Computed values

Within GGA-PBEsol, the band of the O-H stretch of hydrogen-bonded OH bonded to Si (one mode per cell) at the reacting site after the step O-SiMe3* + MoO2Cl2 → O-MoO2Cl* + SiMe3Cl (earlier: SiMe3(NMe2) binds at O-H and loses NMe2 as HNMe2) on (101)-oriented alpha-cristobalite SiO2 with 4.9 Q3 Si-OH surface sites per nm² (computational cell 1.6 nm² in area) (remark: such values missed their lab check in r2SCAN+rVV10; the product may have lower forms) is found to have a harmonic normal-mode frequency of 3297 cm-1.